At the GGA-PBE level, a neutral carbon-site vacancy in rock salt HfC (32-atom supercell) shows a density of states within about 0.4 eV of the Fermi level of 0.189 states/eV per atom.